Calculations on CsHTe (space group P21/m) with HSE06 yield an average nearest-neighbor distance around Cs (CN = 3) of 3.479 Å.